Computed values

r2SCAN gives CoBe4Al [#216] a volume of 8.7 Å³ per atom.
r2SCAN gives Tc2CuIn8 [#123] a volume of 22.8 Å³ per atom.
r2SCAN+rVV10 predicts that Zn2InAsSe2 [#44] has a volume of 24.4 Å³ per atom.
r2SCAN predicts that K3NaZnP14 [#1] has a volume of 26.9 Å³ per atom.
r2SCAN predicts that Nb3ZnH [P42/mmc] has a volume of 14.4 Å³ per atom.
r2SCAN gives MgGa2ZrN4 [Pc] a volume of 12.7 Å³ per atom.
r2SCAN gives HgBe5I12 [#1] a volume of 40.3 Å³ per atom.
r2SCAN+rVV10 predicts that TiSF [Pmmn] has a volume of 16.2 Å³ per atom.
r2SCAN predicts that Zn2PdV2O8 [#2] has a volume of 12.5 Å³ per atom.
PBEsol gives Zr4CN3 [#139] a volume of 12.0 Å³ per atom.
r2SCAN+rVV10 predicts that Tl2CaTe2 [#166] has a volume of 34.1 Å³ per atom.
r2SCAN+U gives La2FeInO6 [#12] a volume of 13.2 Å³ per atom.